Simulation summary

According to vdW-DF3-opt2, ordered Rb0.5K0.5NaSe (space group P4mm, tetragonal) has an electron effective mass of 0.23 mₑ.
At the r²SCAN+D3(BJ) level, TaInO4 (space group Pnc2, orthorhombic) shows a calculated largest gap near EF of 4.082 eV and a calculated HOMO-LUMO gap of 4.082 eV.
According to B3LYP, In substituting for Mo (next to 3 S and 3 Se) in W2Mo2S5Se3 (space group Cm) (1 in 4) has a net spin magnetisation per cell of 1 μ_B and a largest local magnetic moment (spin contribution) of 0.158 μ_B.
According to rMS-RPBEl, a neutral nitrogen monovacancy in Ti6NO (space group R-3, rhombohedral) (supercell size: 32 atoms) has an electronic density of states near the Fermi level (within about 0.4 eV) of 0.695 states/eV per atom.
According to HSE06 hybrid DFT, the (10-10) AlCo3Zr2 surface (space group P6_3/mmc, hexagonal) (8.7 Å thick) has a work function φ of 3.74 eV.
According to AM05, a zinc-for-aluminum substitution in Al2PdFe (space group P4/mmm, tetragonal) (sublattice concentration 1/16) (remark: doubtful: the average over energy may be far from the value at the Fermi level itself, and can even change the other way) has an electronic density of states near the Fermi level (within about 0.4 eV) of 0.484 states/eV per atom.
At the r2SCAN meta-GGA level, a cadmium-for-indium substitution (site 2 of 2) in ordered In0.375Ga0.625Sb (space group P-4m2, tetragonal) (sublattice concentration 1/6) (remark: doubtful) shows a ΔE_sub of 0.44 eV.
According to r²SCAN+SOC, InTlK4Cl6 (space group C2/m, monoclinic) has an E_form of -1.82 eV per atom.
According to DFT (PBEsol), a lithium-for-gold substitution in AuPd2Cr (space group P4/mmm, tetragonal) (sublattice concentration 1/8) has an electronic density of states near the Fermi level (within about 0.4 eV) of 0.875 states/eV per atom, a spin polarization P close to the Fermi level of 75.22 %, a net spin magnetisation per cell of 26.38 μ_B and a largest local magnetic moment (spin contribution) of 3.211 μ_B.
According to DFT (PBEsol), the (100) Cu4Pt3 surface (space group C2/m, monoclinic) (15.6 Å thick) has an electronic density of states near the Fermi level (within about 0.2 eV) of 0.664 states/eV per atom.
According to r2SCAN meta-GGA, a neutral chromium antisite on the vanadium site (8-fold site) in CrW3V4 (space group P4/mmm, tetragonal) (32-site supercell, all Δμ = 0 relative to the elemental phases) has a formation enthalpy of 0.28 eV.
According to MS-B86bl, Sn2Ni3Au2 (space group R-3m, rhombohedral) has an electronic density of states near the Fermi level (within about 0.4 eV) of 0.489 states/eV per atom.